Formula, Space group, Case, Method, Remark, Result
diamond-cubic Ge, Fd-3m, "Au on Ge's site, at the measured lattice, charge +1, atom: Ge with 1 Au at 2.41 Å and 3 Ge at 2.44 Å, 2.4 Å from the defect", PBEsol ΔSCF on r²SCAN geometries, "such values missed their lab check; the ground state's spin is unsure; one k-point can split like atoms by about 0.3 eV; less sure, as charge may have moved towards the hole", binding-energy shift of the Ge 2p photoemission peak from its position in the defect-free material -0.40 eV
GeO2 on Ge(001), -, Ge atom (bonded to 4 Ge at 2.43 to 2.48 Å; 3.3 Å from the defect's centre; 5.0 Å into the Ge from the interface) at interstitial H (charge +1; 7.3 Å into the Ge from the interface) in a stack, r²SCAN ΔSCF on HSE06 geometries, atoms' shifts narrowly missed their lab check; one small model of the interface, defect-induced shift in the Ge 2p binding energy of the same atom 0.33 eV
Al₂O₃ on (001) germanium, -, "Ge atom (bonded to 1 O at 1.86 Å, 1 F at 2.02 Å and 3 Ge at 2.49 to 2.69 Å; bonded to the added F; 0.2 Å into the Ge from the interface) at a Ge dangling bond (backed by three Ge) with added F (charge 0; 0.1 Å into the amorphous Al2O3 from the interface) in a stack", r²SCAN ΔSCF on HSE06 geometries, atoms' shifts narrowly missed their lab check; one small model of the interface; includes a wider rearrangement of the stack, defect-induced shift in the Ge 2p binding energy of the same atom 1.12 eV
epi-Si₀.₅Ge₀.₅ on (001) Si with no strain relaxation, -, Ge atom (bonded to 2 Si at 2.38 Å and 2 Ge at 2.42 to 2.44 Å; 4.4 Å from the defect's centre; 0.7 Å into the Si0.5Ge0.5 from the interface) at interstitial H (charge -1; 0.5 Å into the Si from the interface) in a stack, PBEsol ΔSCF on HSE06 geometries, atoms' shifts narrowly missed their lab check; one small model of the interface, shift in the germanium 2p core-electron binding energy from its mean inside the pristine Si₀.₅Ge₀.₅ -0.17 eV; Ge 2p initial-state shift with respect to the average binding energy in the interior of the Si₀.₅Ge₀.₅ without the defect -0.17 eV; final-state shift ΔE_fin(Ge 2p) relative to the defect-free Si₀.₅Ge₀.₅ interior mean 0.00 eV